Computed values

At the r²SCAN level, P substituting for Se (4-fold site) in Bi5Se8 (F-43m) (3.12% P) (remark: doubtful: the average over energy may be far from the value at the Fermi level itself, and can even change the other way) shows a N(E) within ~0.4 eV of E_F of 0.372 states/eV per atom.

According to r²SCAN, Ba₄Mg₄AsP₃O₂ (Amm2) has an enthalpy of mixing ΔH_mix from the I4/mmm end members Ba₂Mg₂As₂O and Ba₂Mg₂P₂O of 1.928 meV/atom.

At the HSE level, an aluminum-for-germanium substitution (AlGe) (10-fold site) in ZrTi₆Ge₄ (C2/m) (1 of 12 replaced) shows a N(E) within ~0.4 eV of E_F of 0.625 states/eV per atom.

According to GGA-PBEsol, Au₂GeO₃ (Cc) has a volume per atom of 15.0 Å3/atom.